triclinic Al1 Ge2 Ni2 Si1 (space group No. 1)
functional: DFT (PBEsol)
density of electronic states g(E) within roughly 0.4 eV on either side of the Fermi level: 0.249 states/eV per atom
mixing energy relative to Ni<sub>2</sub>AlGe<sub>3</sub> and Ni<sub>2</sub>AlSi<sub>3</sub> in the C2221 structure: 9.893 meV atom⁻¹

trigonal Pd3 Pt1 Te8 (space group No. 164)
functional: DFT (PBEsol)
density of electronic states g(E) within roughly 0.4 eV on either side of the Fermi level: 0.466 states/eV per atom

orthorhombic Co3 Mo2 Ru3 (space group No. 38), neutral molybdenum antisite on the cobalt site (Mo<sub>Co</sub>) (site 2 of 2), 32-atom host supercell
functional: DFT (PBEsol)
density of electronic states g(E) within roughly 0.4 eV on either side of the Fermi level: 0.953 states/eV per atom

Mg3La3Ir2Au (space group P31m), neutral Mg interstitial, 27-atom cell
functional: rVV10
density of electronic states g(E) within roughly 0.4 eV on either side of the Fermi level: 0.632 states/eV per atom

hexagonal Mg6 Sr2 Zn3 (space group No. 189)
functional: hybrid DFT (HSE06)
density of electronic states g(E) within roughly 0.4 eV on either side of the Fermi level: 0.505 states/eV per atom

tetragonal Ba3 Fe2 O5 Te1 (space group No. 123), substitutional nitrogen impurity at the oxygen site (N<sub>O</sub>) (site 2 of 2), 1-in-15 replacement
functional: DFT (PBEsol)
remark: not the ground state
density of electronic states g(E) within roughly 0.4 eV on either side of the Fermi level: 0.492 states/eV per atom
electron spin polarization in an energy window around E<sub>F</sub>: -25.79 %
total magnetization of the cell: 21.89 μB
maximum site-projected spin moment: 3.168 μB

tetragonal Mg1 Mo1 Zr2 (space group No. 123)
functional: r2SCAN+SOC
density of electronic states g(E) within roughly 0.4 eV on either side of the Fermi level: 0.891 states/eV per atom

Ti2GeN (space group P63/mmc), Nb substituting for Ti, 1 in 16
functional: DFT (r2SCAN)
density of electronic states g(E) within roughly 0.4 eV on either side of the Fermi level: 0.528 states/eV per atom

hexagonal Ca3 Co1 In3 Sn2 (space group No. 189)
functional: HSE12s
density of electronic states g(E) within roughly 0.4 eV on either side of the Fermi level: 0.318 states/eV per atom

cubic Hf1 Mg1 Pt1 Zn1 (space group No. 216)
functional: DFT (r2SCAN)
density of electronic states g(E) within roughly 0.4 eV on either side of the Fermi level: 0.387 states/eV per atom

monoclinic Ge4 Sc1 Y1 (space group No. 13)
functional: DFT (r2SCAN)
density of electronic states g(E) within roughly 0.4 eV on either side of the Fermi level: 0.372 states/eV per atom

trigonal Cr3 N1 (space group No. 149), neutral chromium vacancy (V<sub>Cr</sub>), 24-atom host supercell
functional: hybrid DFT (HSE06)
density of electronic states g(E) within roughly 0.4 eV on either side of the Fermi level: 0.610 states/eV per atom